| Formula | Symmetry | Case | Functional | Remark | Result |
|---|---|---|---|---|---|
| CuAu-type InGaAs$_{2}$ | - | interstitial zinc diffusion, an ordered alloy, path: the lowest for long-range travel within one plane, charge +2 | DFT (PBEsol) | a rival form or path lies close; not checked against measurements | volume of migration, defined as +∂E$_{m}$/∂p -4.2 Å^3; dE_m/dε for in-plane biaxial strain, (001) plane (ε > 0 in tension) 13 meV/%; lower limit over orientations of the change in hopping barrier per unit tensile strain, uniaxially stressed along [100] of the tetragonal cell 2 meV/%; (∂E$_{m}$/∂ε)_max over orientations, uniaxial stress along [100] in the tetragonal setting, tension positive 10 meV/% |
| α-quartz SiO$_{2}$ | - | vacancy–hydrogen defect pair (Vac$_{O}$–H$_{i}$), charge -1, atom: Si with 1 H at 1.53 Å, 3 O at 1.69 to 1.77 Å and 1 Si at 2.43 Å, 1.2 Å from the defect | r2SCAN meta-GGA | - | ground-state Bader charge of Si 2.79 e; change in Si Bader charge relative to the perfect crystal -0.44 e |
| amorphous Al$_{2}$O$_{3}$ with 7.2 OH/nm² | - | reaction O-H* + PH3 → O-PH2* + H2, 1.11 nm² surface unit cell, gas-phase pressure of 10 Pa | transition-state theory on r2SCAN+rVV10 | this method missed its lab check on sticking probabilities; one patch of a glass that a learned potential made; other bonds change too; the slab has a lower form | log10 of the rate constant of the reverse reaction in s⁻¹ at 250 °C -9.4; log10 of the reactive sticking probability at 250 °C -21.9 |
| low-density a-InGaZnO$_{4}$ model with ρ = 5.53 g·cm⁻³ | - | Ga atom (bonded to 4 O at 1.84 to 1.87 Å), defect-free quenched configuration #8 | r2SCAN meta-GGA | such values missed their lab check; a learned potential made the glass | C_Q (e²qQ/h) of ⁷¹Ga 11.5 MHz; quadrupolar asymmetry parameter η$_{Q}$ 0.59 |
| Ga on As's site near the interface of pseudomorphic Al0.25Ga0.75As on GaAs(001) | - | 4.9 Å into the Al0.25Ga0.75As from interface 1, at a site bonded to 1 Al + 3 Ga | r2SCAN meta-GGA | one site in one model; the same calculation in HSE06 missed its lab check | effective correlation energy U for defect charge q = 0 0.30 eV; effective correlation energy U for defect charge q = -1 0.36 eV |
| SiH(CH$_{3}$)$_{3}$ adsorbed on Ir(111) with an F precoverage of 11.6 nm⁻² | - | 1.03 nm² surface supercell | rev-vdW-DF2 | this method missed its lab check on clean surfaces; an adsorbed state may be short-lived | adsorption energy ΔE$_{ads}$ (exothermic negative) -2.27 eV |
| wurtzite AlN | P6$_{3}$mc | palladium-on-aluminum substitution (Pd$_{Al}$) | DD-RSH-CAM | - | zero-phonon line for electron capture in charge state 0 3.43 eV; Franck–Condon relaxation energy on electron trapping by the 0 charge state 0.62 eV; avg. phonon energy (e⁻ capture at q = 0) 86 meV; lower-bound Huang-Rhys factor for capture of an electron by the defect with charge 0 7.2; classical activation energy for non-radiative electron capture by a centre of charge 0 3.17 eV; E$_{em}$ (radiative e⁻ capture, initial charge 0) 2.81 eV |
| In-Ga-O in the amorphous phase (In:Ga at. ratio 2:1) | - | In atom (bonded to 6 O; 3.85 Å from the defect) at an O vacancy holding one H (charge -1; as H on metal; the missing O was bonded to 3 In and 1 Ga; nearest metals In at 1.7 Å, Ga at 2.2 Å, In at 2.2 Å, Ga at 2.5 Å and Ga at 3.5 Å) | HSE06 on r2SCAN geometries | such values missed their lab check, which had only other elements; a learned potential made the glass; metals trap two of the electrons, and in HSE06 such forms are almost never as stable as charge +1 | ¹¹⁵In C_Q 124 MHz |
| Si at the Σ17 (530)[001] symmetric tilt grain boundary in bcc Mo | - | substituting for Mo, 3.46 solute atoms per nm² | LAK + Landauer transport | the same calculation in r2SCAN missed its lab check on pure metals' clean boundaries; may not be converged | solute-induced increase in specific grain boundary resistance -0.052 fΩ m²; area-normalized resistance 0.885 fΩ m²; average electron reflection coefficient 50.6 %; conductance per area from the Landauer formula 0.5717 ×10¹⁵ S/m² |
| hydroxylated monoclinic HfO2(-111), with 2.3 terminal OH and 2.3 bridging OH per nm² | - | surface O atom (bonded to H and Hf, and to Al of the adsorbate; accepting an H bond from O; level with the adsorbate-free surface's top heavy atom) beside intact adsorbed AlMe3, coverage 0.76 per nm² | r2SCAN ΔSCF on r2SCAN+rVV10 geometries | its lab check passed, but had no case like this | O 1s binding energy (referenced to the vacuum level of the adsorbate-free surface, calibrated to one measured line) 537.36 eV; E$_{B}$(O 1s) − E$_{B}$(substrate O 1s) 2.15 eV; O 1s initial-state shift vs. the substrate line 0.86 eV; final-state contribution to the O 1s core-level shift relative to the substrate peak 1.29 eV |
| the reaction CH3C(CH)CH3* → CH3C(C)CH3* + H* on Mo/N-terminated β-Mo2N(001) | - | - | rev-vdW-DF2 | this method missed its lab check | activation barrier relative to the adsorbed reactant 0.19 eV |
| O vacancy in the vicinity of the a-InGaZnO$_{4}$/a-SiO$_{2}$ interface | - | interface 1, depth 5.6 Å into a-SiO$_{2}$, 2 silicon neighbors | HSE06 hybrid DFT | one site in one model; shallow levels aren't counted | equilibrium charge state over the entire bandgap of amorphous InGaZnO$_{4}$ 2 e |
| the sublimation Al2(C6H9F3NO)2(Me)4(s) → Al2(C6H9F3NO)2(Me)4(g) (C6H9F3NO has SMILES CC(C)(C)N=C([O-])C(F)(F)F) | - | molecular crystal, space group P21/c, 2 formula units per primitive cell, an ordered model of a disordered crystal | r2SCAN-D4//rev-vdW-DF2 | the same calculation in rev-vdW-DF2 missed its lab check on differences between like compounds | ΔE$_{sub}$ (static, no vibrations) 111.1 kJ mol⁻¹; molar enthalpy of sublimation at T = 298 K, taken as the electronic sublimation energy minus 2RT 106.1 kJ mol⁻¹; dispersion component (D4) of the static energy of sublimation 77.4 kJ mol⁻¹ |
| dissociative electron attachment to gas-phase IrH$_{2}$F$_{2}$ yielding H⁻ and IrHF$_{2}$ | - | - | B2GP-PLYP-D3(BJ)//ωB97X-D3(BJ) | not checked against measurements | thermodynamic threshold (T = 0 K) 2.00 eV |
| a-C:H network whose H atomic fraction is 36% (represented by C$_{96}$H$_{54}$) | - | one Ne atom, deepest energy well in a single cell, centered 2.69 Å from the closest atom of the undisturbed matrix, with a closest contact of 2.70 Å between Ne and H | r2SCAN+rVV10 | not checked against measurements; the glass is a bond-switching model | solution energy (relative to the free gas, negative if bound) -0.16 eV; zero-point correction to the dissolution energy 0.01 eV |
| bare Ru(0001) | - | tricarbonyl(2,3-dimethylbutadiene)ruthenium adsorbed, 1.01 nm² cell | RPBE//r2SCAN+rVV10 | not checked against measurements | ΔE$_{ads}$ for the molecularly adsorbed state (negative = stable) -0.90 eV |
| monoclinic ZrO$_{2}$ | P2$_{1}$/c | interstitial hydrogen diffusion, path: the lowest for long-range travel within one plane, charge -1 | DFT (PBEsol) | not checked against measurements | lowest principal component of the activation elastic dipole tensor, transition state minus the orientation average of the ground state (positive if the crystal expands) -4.1 eV; middle principal value of the elastic dipole difference between the transition state and the orientational average of the ground state, positive for expansion 0.1 eV; largest principal value of the saddle-point elastic dipole tensor relative to the orientationally averaged ground-state dipole tensor (positive for lattice expansion) 5.9 eV |
| β-Si$_{3}$N$_{4}$(0001) surface with 6.0 NH$_{2}$ groups and 6.0 NH groups per nm² | - | etch step (*N)2ZrF2 + HCl(g) → (*N)ZrClF2 + *NH (HCl breaking the Zr-N back bond; once the site has reacted with 1 HF; Zr in place of the reacting Si atom; the site also has a dative bond to *NH; the site also has a dative bond to *NH2), 1.50 nm² supercell | RPBE//r2SCAN+rVV10 | not checked against measurements; other bonds change too | relative energy of the product at the best site found (separated reactants as zero) -0.98 eV |
| Hf$_{0.5}$Zr$_{0.5}$O$_{2}$ in the tetragonal P42/nmc structure with Lu replacing 12.5% of the cations, charge-balanced by vacancies on 3.12% of the O sites | - | relaxed lattice parameters and positions (zero stress), one Hf$_{14}$Zr$_{14}$Lu$_{4}$O$_{62}$ SQS, no configurational averaging | HSE06 on r2SCAN+rVV10 geometries | not checked against measurements | calculated energy gap (counting any defect levels) 5.61 eV |
| Cl on O's site in amorphous In-Ga-Zn oxide (In:Ga:Zn = 2:3:1) | - | at an O site originally bonded to Ga at 1.94 Å, Ga at 2.06 Å, In at 2.23 Å, In at 2.37 Å | HSE06 hybrid DFT | a learned potential made the glass; not checked against measurements; one site in one model; includes a lasting rearrangement of the glass | (+1/−1) defect level below the bottom of the conduction band -0.08 eV |
| amorphous Ta2O5 with 4.7 OH per nm², carrying the product of Mo(CO)6 → Mo(CO)5* + CO | - | reaction Mo(CO)5* + H2 → Mo(CO)4(H2)* + CO, 1.27 nm² cell | r2SCAN+rVV10 | not checked against measurements; one patch of a glass that a learned potential made; the reference surface relaxed to a lower form; the slab has a lower form | E(adsorbed products) − E(separated reactants) 0.66 eV; ΔE$_{r}$ for non-interacting reactants going to non-interacting products 0.89 eV; by-product desorption energy 0.23 eV |
| In-Zn-O in the amorphous phase (In:Zn at. ratio 1:1) | - | In atom (neighbours O at 2.05, 2.07, 2.11 and 2.20 Å; H at 2.07 Å; nearest metal Zn at 3.05 Å; 2.07 Å from the defect) at interstitial H (charge 0; as H on metal; nearest metals Zn at 1.7 Å, In at 2.1 Å, In at 2.4 Å, In at 3.0 Å and In at 3.3 Å) | HSE06 on r2SCAN geometries | a learned potential made the glass; the structure isn't a minimum in HSE06; this form is never the stable one in HSE06 | s-channel spin population in the atom's projector augmented-wave sphere -0.007 electrons; l = 1 projected spin population in the atom's PAW augmentation sphere 0.000 electrons; local d spin magnetization in the PAW sphere 0.011 electrons |
| dissociative electron attachment to gas-phase IrH$_{2}$F$_{2}$ yielding F⁻ and IrH$_{2}$F | - | - | B2GP-PLYP-D3(BJ)//ωB97X-D3(BJ) | not checked against measurements | thermodynamic threshold (T = 0 K) 0.76 eV |
| HF$_{2}$⁻-induced splitting of Si(OH)F$_{2}$-OSiH$_{3}$ (SiO$_{2}$ model cluster) at its Si–O bond under aqueous conditions | - | 6 added explicit waters, c(etchant) = 1 mol/L, along the associative path | ωB97M-V/SMD//B3LYP-D4 | this method missed its lab check; the change with temperature is unreliable | Gibbs free energy of activation ΔG‡ at 80 °C for the greatest climb from the reactants or any previously reached minimum (whether or not on the path) 39.8 kJ mol⁻¹; decadic logarithm of the Eyring–Polanyi rate per bond in s⁻¹ at 80 °C with etchant at 1 mol dm⁻³ 7.0 |